DFT results

formula, system, theory, remark, result
amorphous Ga-Zn mixed oxide with a molar Ga-to-Zn ratio of 5:1, "O atom (bonded to 3 Ga; 4.00 Å from the defect) at an O vacancy (charge +2; the missing O was bonded to 3 Ga and 1 Zn; nearest metals Ga at 2.1 Å, Ga at 2.3 Å, Ga at 2.8 Å, Zn at 2.9 Å and Ga at 3.1 Å)", LAK on r2SCAN geometries, such values missed their lab check; a learned potential made the glass; includes a lasting rearrangement of the glass, quadrupole coupling C_Q of ¹⁷O 5.33 MHz
Al-doped HfO₂/SiO₂/Si(001), Si atom (bonded to 4 O at 1.60 to 1.62 Å; 1.7 Å into the amorphous SiO2 from the Si/SiO2 interface at the channel's upper face) in a stack, HSE06 hybrid DFT, one small model of the interface, intrinsic-atomic-orbital (IAO) charge of Si (ground state) 1.84 e
adsorbate-free CoSi₂(111) cut to expose an intact Si-Co-Si sandwich layer, "C atom (in C4H10Ga; bonded to 3 H and C; one of 2 alike) of reacted GaEt3 (split into C4H10Ga (on Co and Si) and C2H5 (on Si)), areal coverage of 0.91 per square nanometer", PBEsol ΔSCF on r2SCAN+rVV10 geometries, "its lab check passed, but had no case like this; other products may be lower", "core-level C 1s binding energy (from the Fermi level, calibrated to one measured line) 284.05 eV"
bare (110) face of tungsten, "Mo(CO)6 adsorbed on a full inhibitor layer of butyl(dimethylamino)dimethylsilane (bound by SiMe2(nBu)(NMe2) → SiC8H20N* + ½ H2; 2.0 per nm²), less one molecule per cell,, 1.48 nm² surface unit cell, gas-phase pressure of 10 Pa", transition-state theory on rev-vdW-DF2//r2SCAN+rVV10, not checked against measurements; its electronic state is in doubt; with estimated vibrations, "log10 of the equilibrium fractional coverage by the intact molecule, ignoring reactions (250 °C) -8.6"
perovskite SrTiO3 with 1 In for Ti and 1 F for O in 4 formula units, "lowest arrangement found, stress-free, space group P1, pseudocubic axes a ≤ b ≤ c, single domain at 0 K and fixed strain", DFT (PBEsol), "the same calculation in r2SCAN+rVV10 missed its lab check; the cell is polar, so this may be a frozen ferroelectric's response; omits the quantum motion that keeps real SrTiO3 non-polar", "permittivity between fields of ±1 MV/cm (along a) 89.6; polarization induced by 1 MV/cm (along a, in the stiffer sense) 6.77 μC/cm²; energy density stored at 1 MV/cm (along a, in the stiffer sense) 3.02 J/cm³; polarization induced by 1 MV/cm (along a, in the softer sense) 8.91 μC/cm²; energy density stored at 1 MV/cm (along a, in the softer sense) 4.20 J/cm³"
gaseous GeH3(NH2), name: aminogermane, binary-encounter-Bethe (BEB) theory on Hartree-Fock orbitals with an ωB97M-V threshold, not checked against measurements, total electron-impact ionization cross section at 70 eV 7.13 Å²; total electron-impact ionization cross section at 100 eV 6.79 Å²; total electron-impact ionization cross section at 200 eV 5.21 Å²; total electron-impact ionization cross section at 500 eV 2.98 Å²; total electron-impact ionization cross section at 1000 eV 1.78 Å²
amorphous indium gallium zinc oxide with an atomic ratio of In:Ga:Zn = 2:1:2, "O atom (bonded to 2 In and 2 Zn at 1.95 to 2.26 Å), sample 1, generated by quenching, no defect introduced", r2SCAN meta-GGA, such values missed their lab check; a learned potential made the glass, quadrupole coupling C_Q of ¹⁷O -1.60 MHz; field-gradient asymmetry η 0.51
adsorbate-free Cu (111) facet, "surface Cu atom (bonded to 9 Cu, and to Mo of the adsorbate; level with the adsorbate-free surface's top heavy atom) beside the adsorbed product of the step MoO2Cl2 → MoO2Cl* + Cl*, areal coverage of 1.14 per square nanometer", PBEsol ΔSCF on r2SCAN+rVV10 geometries, "its lab check passed, but had no case like this; the product may have lower forms", "core-level Cu 2p3/2 binding energy (from the Fermi level, calibrated to one measured line) 933.00 eV; core-level Cu 2p3/2 binding-energy shift (relative to the substrate's own line) 0.19 eV"
the reactant complex of the gas-phase reaction HfCpCl3 + Si(OH)3(Si(OH)3) → Hf(Si(OH)3)CpCl2 + SiCl(OH)3, "singlet; second reactant: a molecular model of an oxygen vacancy, which is an Si-Si bond; surface modeled: silica", ωB97X-D3(BJ), -, Si-Cl distance (bond that the reaction forms) 3.18 Å; Si-Cl Mayer bond order (bond that the reaction forms) 0.07
gaseous RhCl2(OH)⁻, "doublet, anion of: dichloro(hydroxo)rhodium", ωB97X-D3(BJ), -, Hirshfeld charge on the Rh atom 0.22 e; least positive Hirshfeld charge on one Cl atom -0.47 e; most positive Hirshfeld charge on one Cl atom -0.41 e; Hirshfeld charge on the hydroxo ligand -0.34 e; Hirshfeld spin population on the Rh atom 0.83; lowest Hirshfeld spin population on one Cl atom -0.01
amorphous Ga-Zn mixed oxide with a molar Ga-to-Zn ratio of 1:5, "Zn atom (bonded to 4 O; 3.97 Å from the defect) at interstitial H (charge -1; as a hydroxyl; nearest metals Ga at 2.4 Å, Zn at 2.5 Å, Zn at 2.5 Å, Zn at 2.6 Å and Zn at 3.0 Å)", HSE06 on r2SCAN geometries, "such values missed their lab check; a learned potential made the glass; it may ionize in a larger cell; metals trap two of the electrons, and in HSE06 such forms are almost never as stable as charge +1; includes a lasting rearrangement of the glass", quadrupole coupling C_Q of ⁶⁷Zn -14.3 MHz
amorphous In-Ga-Zn oxide (In:Ga:Zn = 3:1:2), "O atom (neighbours In at 2.05 Å (which has 5 O), In at 2.08 Å (5 O), In at 2.20 Å (6 O); 2.98 Å from the defect) at an O vacancy (charge +2; the missing O was bonded to 1 In, 1 Ga and 2 Zn; nearest metals Zn at 2.0 Å, Zn at 2.3 Å, In at 2.6 Å, Ga at 2.6 Å and In at 3.3 Å), 1 eV broadening, energy scale calibrated to ZnO's measured peak", LAK with a full core hole on r2SCAN geometries, such values missed their lab check; a learned potential made the glass, peak energy of the O K-edge absorption (5th of 5 peaks) 544.0 eV